First-principles data

According to PBE0-D3(BJ) on r2SCAN+rVV10 geometries, the reaction Si-H + H2O → Si-OH + H2 of one molecule with one Si-H bond in hydrogenated a-SiC containing 42 atom % H (Si40C44H60 supercell) (evaluated at one typical 1.48 Å bond, with the attacked Si centre forming one Si–H bond (1.48 Å) and three Si–C bonds (1.87, 1.89, 1.90 Å), and the displaced H linked to 1 Si) (remark: barely checked against measurements; the glass is a bond-switching model; other bonds change too; probably about 0.2 eV too low, to judge by coupled cluster on molecules) has a ΔE‡ (relative to the separated gas molecule and glass) of 2.40 eV and an E_act with respect to the molecule's most favorable state next to the bond of 2.70 eV.

According to rev-vdW-DF2//r2SCAN+rVV10, the reaction N-H* + HfCp2Cl2 → N-Hf(C5H5)2Cl* + HCl (HfCp2Cl2 = dichlorobis(cyclopentadienyl)hafnium) at a full inhibitor layer of acetylacetone (enol) (bound by Hacac + NH2* → C5H7O2* + NH3; 3.4 per nm²) on amorphous Si3N4 with surface densities of 4.3 NH2 and 4.3 NH per nm² (A = 1.16 nm² per cell) (remark: not checked against measurements; from a constrained structure, not a true saddle; its edge-sharing tetrahedra may be unusually reactive; one patch of a glass that a learned potential made; the slab has a lower form) has an energy of the transition state with respect to the separated reactants of 8.26 eV, an activation barrier from the adsorbed state of 8.95 eV and a TS energy on the inhibited surface relative to that on the uninhibited surface, each at its best site of 8.20 eV.